formula	space group	theory	DOS at the Fermi level [per eV per atom]
HfTaGe	Pnma, orthorhombic	r²SCAN	0.44
MnBe12	I4/mmm, tetragonal	r²SCAN	0.18